DFT results

Calculations on the reaction Si-C + CH3OH → Si-OCH3 + H-C of one molecule with one Si-C bond in hydrogenated a-SiCN containing 39 atom % H (Si36N22C28H54 supercell) (one bond chosen for a low TS, 1.96 Å long, coordination 1 N + 3 C at the attacked Si and 1 H + 3 Si at the leaving C, angles to the bond at that C 102°, 111°, 121°) with rev-vdW-DF2 on r²SCAN+rVV10 geometries (remark: not checked against measurements; the glass is a bond-switching model) yield a ΔE(free molecule + empty glass → pre-reaction complex) of -0.17 eV.